{"formula": "Sb6Se2Te7", "sg": "Cm", "case": "neutral Sb vacancy (site 3 of 6), 45-atom cell, from the pure elements", "xc": "r2SCAN+D3(BJ)", "formation energy [eV]": 1.4}
{"formula": "tetragonal MnFe₂Ni(100)", "sg": "I4/mmm", "case": "3.5 Å film", "xc": "HSE06", "magnetic moment [μB/atom]": 2.9}
{"formula": "rhombohedral Sc₄RhCu₂Ga", "sg": "R3̄m", "xc": "PET-OMat-S (machine-learned potential)", "shear modulus (Hill average) [GPa]": 40.49, "Young's modulus (Hill average) [GPa]": 106.3, "elastic constant C11 [GPa]": 154.0, "elastic constant C12 [GPa]": 72.97, "elastic constant C13 [GPa]": 56.08, "elastic constant C33 [GPa]": 172.1}
{"formula": "triclinic ZnHg₂Se₃", "sg": "P1", "xc": "PET-OMat-S+D3(BJ) (machine-learned potential)", "formation energy [eV/atom]": -0.3}
{"formula": "rhombohedral Ga₄BAs₄Sb", "sg": "R3m", "case": "neutral V_B, 40-atom cell, from the pure elements", "xc": "r²SCAN", "formation energy [eV]": 0.1}
{"formula": "CaMgZn2Al", "sg": "I-4m2", "case": "(100) surface, 10.5 Å film", "xc": "SevenNet-l3i5 (machine-learned potential)", "surface energy [J/m2]": 0.7}
{"formula": "rhombohedral ordered GaSe₀.₅S₀.₅", "sg": "R3m", "case": "P_S, 1 in 7", "xc": "r2SCAN+D3(BJ)", "substitution energy [eV]": 1.8}
{"formula": "Ca2IrSi", "sg": "R3m", "case": "neutral Si vacancy, 28-atom cell, from the pure elements", "xc": "SevenNet-0 (machine-learned potential)", "formation energy [eV]": 2.8}